{"compound": "a shorted capacitor of tetragonal (P4mm) BaTiO3 (001) between Ni-ended NiAl(001) electrodes", "system": "16 cation planes thick, ending in TiO2 below and BaO above, CsCl-type NiAl strained to fit the film, abrupt single-domain model, polarized toward the top interface, reached by spontaneous reversal from the opposite polarity, planes counted from the interface that the polarization points away from", "method": "r2SCAN+rVV10", "remark": "not checked against measurements", "mean cation Bader charge q_Bader in cation plane 7 [e]": 2.29, "mean cation Bader charge q_Bader in cation plane 8 [e]": 1.56, "mean cation Bader charge q_Bader in cation plane 9 [e]": 2.29, "mean cation Bader charge q_Bader in cation plane 10 [e]": 1.56, "mean cation Bader charge q_Bader in cation plane 11 [e]": 2.29, "mean cation Bader charge q_Bader in cation plane 12 [e]": 1.56}
{"compound": "low-density a-InGaZnO4 model with ρ = 5.24 g·cm⁻³", "system": "In atom (bonded to 5 O; to 6 O without the defect; 2.85 Å from the defect) at interstitial H (charge -1; as a hydroxyl; nearest metals Ga at 2.5 Å, In at 2.6 Å, In at 2.9 Å, Ga at 2.9 Å and In at 3.0 Å)", "method": "DFT-r2SCAN", "remark": "not checked against measurements; a learned potential made the glass; metals trap two of the electrons, and in HSE06 such forms are almost never as stable as charge +1; includes a lasting rearrangement of the glass; without the cell's charged background, about 0.2 eV higher per unit of positive charge; with the core hole its sign may differ", "initial-state In 1s core-level binding energy shift relative to the In average in the defect-free film [eV]": 0.23, "initial-state In 1s core-level shift (CLS) from the same atom's binding energy in the pristine structure [eV]": 0.45}
{"compound": "alpha-quartz SiO2", "space_group": "P3221", "system": "interstitial K, in its lowest form at each charge", "method": "DFT-HSE06", "remark": "a doubtful state; not checked against measurements", "charge-state transition level (−1/+1) referenced to the VBM [eV]": 6.49}
{"compound": "bare MgO(100)", "system": "surface Mg atom (bonded to 5 O, and to Cl of the adsorbate; level with the adsorbate-free surface's top heavy atom) beside intact adsorbed SiMe3Cl, coverage 0.71 per nm²", "method": "HSE06 ΔSCF on r2SCAN+rVV10 geometries", "remark": "its lab check passed, but had no case like this; its calibration, in a metal, may not carry over; at best metastable, as a reacted form is lower", "Mg 2p3/2 binding energy (referenced to the vacuum level of the adsorbate-free surface, calibrated to one measured line) [eV]": 53.80}
{"compound": "amorphous HfO2 with 6.7 OH per nm²", "system": "reaction O-H* + Hf(NMe2)4 → O-Hf(NMe2)3* + HNMe2 (Hf(NMe2)4 = tetrakis(dimethylamido)hafnium) at a full inhibitor layer of bis(dimethylamino)dimethylsilane (bound by SiMe2(NMe2)2 + H* → SiC4H12N* + C2H7N; 1.7 per nm²), 1.19 nm² cell", "method": "r2SCAN+rVV10", "remark": "not checked against measurements; includes a rearrangement of the surface; one patch of a glass that a learned potential made", "reaction energy to the adsorbed products, relative to the separated reactants [eV]": -1.22, "energy of the separated products relative to the separated reactants [eV]": -0.51}
{"compound": "amorphous SiBCN with 8% H (modelled as Si28B24N54C8H10)", "system": "reaction B-N + H2 → B-H + H-N of one molecule with one B-N bond, at one 1.46 Å bond picked for a low transition state, with the attacked B bonded to 1 N and 2 C, and the leaving N to 1 B and 2 Si at angles of 98° and 130° to the bond, in the product", "method": "r2SCAN+rVV10", "remark": "the glass is a bond-switching model; the attacked bond doesn't fully break", "attacked-B Bader charge [e]": 1.82, "atoms-in-molecules (AIM) net charge of the leaving nitrogen [e]": -2.03, "q_Bader(attacking H of the molecule) [e]": -0.64, "q_Bader(transferred H) [e]": 0.48}
{"compound": "gas-phase DEA reaction CH2=NH + e⁻ → H2CN + H⁻", "system": "parent molecule: methanimine", "method": "ωB97M-V//ωB97X-D3(BJ)", "remark": "not checked against measurements", "thermochemical onset at 0 K [eV]": 2.93}
{"compound": "gas-phase reaction WO2F2 + NH3 → WO2F(NH2) + HF", "method": "transition-state theory on ωB97M-V//PBE0-D3(BJ)", "remark": "not checked against measurements; the barrier from the reactants' complex may be much higher", "log10 k_eff (s⁻¹) per molecule at 100 Pa co-reactant pressure and 200 °C": -1.2, "log10 k_eff (s⁻¹) per molecule at 100 Pa co-reactant pressure and 300 °C": -0.5, "log10 k_eff (s⁻¹) per molecule at 100 Pa co-reactant pressure and 400 °C": 0.0}
{"compound": "Si(100)-(2×1), with one H on each dimer atom", "system": "reacted hexafluorobutadiene (split into C4F5 (on Si) and F (on Si)), coverage 0.85 per nm²", "method": "r2SCAN on r2SCAN+rVV10 geometries", "remark": "other products may be lower", "vacuum level (VL) shift due to the adsorbate, referenced to the adsorbate-free surface [eV]": 0.26}
{"compound": "loss of one H atom from adsorbed CH2CH to the surface, forming C2H2* and H*, on Al-terminated RuAl(100)", "method": "rev-vdW-DF2", "remark": "not checked against measurements", "ΔE of reaction with adsorbates at infinite separation [eV]": 0.38}
{"compound": "free-standing ZrO2 slab (parent phase: tetragonal P42/nmc, orientation: (112), cation layers: 8)", "system": "1 oxygen per 37 Å² of each face exchanged for 2 chlorine apiece, indices for lattice parameters 3.6, 3.6 and 5.2 Å", "method": "r2SCAN on r2SCAN+rVV10 geometries", "remark": "not checked against measurements; it may have no barrier to the lower form; only metastable", "γ_surf (mean of both faces, relative to the crystal and free HCl and H2O at 0 K) [J m⁻²]": 0.53, "ΔE vs. bulk m-phase (P21/c) and free HCl and H2O at 0 K [meV per cation]": 232.5, "reaction energy relative to the bare film per O replaced by 2 Cl, consuming HCl and releasing H2O (negative if favorable) [eV]": -2.730, "magnitude of the vacuum potential step across the slab [eV]": 0.00}
{"compound": "[Cu(C2H7NO)2]⁺ cation in water", "system": "linear, singlet, ligand bound by 2 amine N, protonated at alcohol O ×2; ligand, in any protonation state: ethanolamine", "method": "B3LYP-D4/C-PCM with 12 explicit outer waters", "dav(Cu–N_amine) [Å]": 1.935, "number of H-bonds donated to outer-shell waters": 3, "number of solute–outer water hydrogen bonds with the solute as acceptor": 3}
{"compound": "gas-phase dissociative ionization e⁻ + InMe(OEt) → In(OEt) + CH3⁺ + 2 e⁻", "method": "r2SCAN-D4//ωB97X-D3(BJ)", "remark": "not checked against measurements", "thermochemical onset at 0 K [eV]": 10.79}
{"compound": "gaseous SnCl3(NH2)", "system": "name: amidotrichlorotin", "method": "binary-encounter-Bethe (BEB) theory on Hartree-Fock orbitals with an ωB97M-V threshold", "remark": "not checked against measurements", "total electron-impact ionization cross section at the peak [Å²]": 14.4, "E(σ_max) for electron-impact ionization [eV]": 72}
{"compound": "surface reaction CH2C(C)CHC_ads → CH2CCHC_ads + C_ads over Ru(0001)", "method": "harmonic transition-state theory on RPBE//rev-vdW-DF2", "log10 of the forward rate constant in s⁻¹ at 200 °C": -2.4, "log10 of the forward rate constant in s⁻¹ at 300 °C": 0.4, "log10 of the forward rate constant in s⁻¹ at 400 °C": 2.3, "log10 of the reverse rate constant in s⁻¹ at 300 °C, per site at unit coverages": 1.3}
{"compound": "hexafluoroacetylacetone (enol) adsorbed on bare α-Al2O3(0001)", "system": "intact molecule, surface coverage 0.73 nm^-2", "method": "r2SCAN+rVV10", "remark": "at best metastable, as a reacted form is lower in r2SCAN+rVV10; a bond of the surface opens", "net charge of the adsorbed species by Bader partitioning [e]": -0.44, "shift in the local vacuum level above the surface upon adsorption [eV]": -0.01}
{"compound": "gaseous BF3(NH3)", "system": "name: amminetrifluoroboron", "method": "ωB97M-V without VV10//ωB97X-D3(BJ)", "dipole moment [D]": 6.08}
{"compound": "AlMe3 adsorbed on bare WC(0001), ending in W", "system": "coverage 1.14 per nm², intact", "method": "vdW-DF2", "remark": "the same calculation in r2SCAN+rVV10 missed its lab check; at best metastable, as a reacted form is lower in r2SCAN+rVV10", "Ead with ½ E(Al2Me6) as the gas-phase reference [eV]": -0.80}
{"compound": "gas-phase dissociative ionization e⁻ + MoCp2(NH2) → MoCp2⁺ + NH2 + 2 e⁻", "method": "ωB97M-V//ωB97X-D3(BJ)", "remark": "not checked against measurements", "thermochemical onset at 0 K [eV]": 8.19}
{"compound": "an adlayer of SiCl on Ru/Si-terminated CsCl-type RuSi(110)", "system": "0.97 nm² cell", "method": "optB88-vdW//rev-vdW-DF2", "remark": "not checked against measurements; the surface itself rearranges", "integral formation energy per adsorbate at 12.3 nm⁻² coverage, vs. SiH4(g), HCl(g) and H2(g) [eV]": -0.49}
{"compound": "2H-MoSe2:Ta (P63/mmc, [Ta] = 6.7×10²⁰ cm⁻³, 4.17% of Mo sites)", "system": "bulk layered structure, periodically repeated neutral impurities, r2SCAN+rVV10 lattice of the pure host, spin-orbit coupling not included", "method": "TASK on r2SCAN+rVV10 geometries", "remark": "not checked against measurements; the sampled k-points may miss some valleys", "Fermi level position below the valence band maximum [eV]": 0.253, "CBM position above EF [eV]": 1.435}
{"compound": "pair of neutral Zr and Tl atoms in vacuum", "system": "lowest state found, referenced to the free atoms", "method": "scalar-relativistic PBE0", "remark": "not checked against measurements", "interaction energy at a separation of 0.8 Å [eV]": 723.5, "interaction energy at a separation of 0.9 Å [eV]": 442.6, "interaction energy at a separation of 1 Å [eV]": 278.5}
{"compound": "AlH(CH3)2 + H2O2 → Al(CH3)2(OOH) + H2 (gas-phase protonolysis)", "method": "transition-state theory with Eckart tunneling on r2SCAN-D4//ωB97X-D3(BJ)", "remark": "the same calculation in ωB97M-V missed its lab check on rates; overstated, as the saddle lies below the reactants", "log10 k at 100 °C (high-pressure limit, k in cm³ molecule⁻¹ s⁻¹)": -9.4, "log10 k at 200 °C (high-pressure limit, k in cm³ molecule⁻¹ s⁻¹)": -9.8, "log10 k at 300 °C (high-pressure limit, k in cm³ molecule⁻¹ s⁻¹)": -10.4, "log10 k at 400 °C (high-pressure limit, k in cm³ molecule⁻¹ s⁻¹)": -10.8}
{"compound": "decomposition of surface-bound Co(CH2CHCH2)(CO)3 to surface-bound Co(CH2CHCH2)(CO)2 and CO on silicon-terminated CoSi2(111)", "method": "r2SCAN+rVV10//rev-vdW-DF2", "remark": "the same calculation in rev-vdW-DF2 missed its lab check; an adsorbed state has a lower form, perhaps behind a barrier", "transition-state energy relative to the adsorbed reactant [eV]": 0.10}
{"compound": "a single Ir adatom on one layer of pseudomorphic Pt on Ir(111)", "method": "r2SCAN+rVV10", "remark": "not checked against measurements; functionals disagree on its spin; the added element's arrangement is assumed", "lowest hopping diffusion barrier [eV]": 0.187}
{"compound": "clean TiN(100) versus NH2/NH-terminated amorphous Si3N4 (4.3 and 4.3 nm⁻², respectively)", "system": "initial uptake of RuO4 after the inhibitor benzotriazole (100 Pa; a layer with a one-molecule gap in each cell wherever it stays), under 10 Pa of precursor", "method": "transition-state theory on optB88-vdW//r2SCAN+rVV10 (no better than guessing on published processes)", "remark": "r2SCAN+rVV10 missed its lab check on sticking probabilities; first steps on ideal surfaces, not a film's selectivity; one patch of a glass that a learned potential made; the slab has a lower form; this approach missed its lab check on selectivity; uptake on Si3N4 may be too low; uptake on TiN(100) is rough", "log10 of the uptake rate on TiN(100) over that on Si3N4 at 150 °C": -0.2, "log10 of the uptake rate on TiN(100) over that on Si3N4 at 250 °C": -0.1, "log10 of the uptake rate on TiN(100) over that on Si3N4 at 350 °C": 0.1}
{"compound": "amorphous oxide with a metal composition of In:Ga:Zn = 1:2:1", "system": "Ga atom (bonded to 4 O; to 5 O without the defect; 2.31 Å from the defect) at an O vacancy holding one H (charge +1; as H on metal; the missing O was bonded to 3 Ga; nearest metals Ga at 1.9 Å, Ga at 2.3 Å, Ga at 2.3 Å, Zn at 2.5 Å and Ga at 3.4 Å)", "method": "DFT-r2SCAN", "remark": "such values missed their lab check; a learned potential made the glass", "⁷¹Ga quadrupole coupling constant (C_Q) [MHz]": -20.5, "ηQ": 0.66}
{"compound": "a-Si3N4 with an areal density of 4.3 per nm² for NH2 and 4.3 per nm² for NH", "system": "reaction C6H4N3* + H* → benzotriazole at a full inhibitor layer of benzotriazole (bound by benzotriazole + NH2* → C6H4N3* + NH3; 3.4 per nm²), 1.16 nm² surface unit cell", "method": "ωB97M-V//r2SCAN+rVV10", "remark": "r2SCAN+rVV10 missed its lab check on layers' densities and losses; its edge-sharing tetrahedra may be unusually reactive; one patch of a glass that a learned potential made; the products lie above the transition state; the saddle may be that of another motion; the slab has a lower form", "activation energy Ea [eV]": 3.17, "largest barrier from a minimum on the path itself [eV]": 3.41}
{"compound": "pair of neutral In and I atoms in vacuum", "system": "lowest state found, referenced to the free atoms", "method": "scalar-relativistic PBE0", "remark": "not checked against measurements", "interaction energy at a separation of 1.4 Å [eV]": 54.35, "interaction energy at a separation of 1.5 Å [eV]": 36.20, "interaction energy at a separation of 1.6 Å [eV]": 23.86, "interaction energy at a separation of 1.8 Å [eV]": 9.329, "interaction energy at a separation of 2 Å [eV]": 2.167, "interaction energy at a separation of 2.2 Å [eV]": -1.317}
{"compound": "pair of neutral Rh and Ir atoms in vacuum", "system": "lowest state found, head-on (180° c.m. scattering), c.m. energies", "method": "scalar-relativistic PBE0", "remark": "not checked against measurements", "closest-approach distance at 300 eV [Å]": 0.959, "closest-approach distance at 1000 eV [Å]": 0.732, "closest-approach distance at 3000 eV [Å]": 0.538}
{"compound": "H interstitial in an amorphous Ga-Zn mixed oxide (Ga:Zn = 5:1 by moles of metal)", "system": "174-atom model no. 4, EF = E_CBM, chemical potential from ½H2", "method": "DD-PBE0", "remark": "a learned potential made the glass; the activation energy is too high, to judge by measurements", "sum of the lowest formation energy and the long-range migration barrier, charge +1 [eV]": 1.76}
{"compound": "the gas-phase dissociative ionization e⁻ + SbPhCl2 → SbCl2⁺ + Ph + 2 e⁻", "method": "ωB97M-V//ωB97X-D3(BJ)", "remark": "not checked against measurements", "thermochemical onset at 0 K [eV]": 11.25}